Computed values

According to DFT-LDA, Ta6Cr7 in R-3m (remark: doubtful: it includes the strain energy of another functional's geometry) has an enthalpy of formation of -0.04 eV/atom.

According to r2SCAN meta-GGA, SiGa in Fm3̄m, No. 225 (remark: doubtful: it includes the strain energy of another functional's geometry) has an enthalpy of formation of 0.41 eV/atom.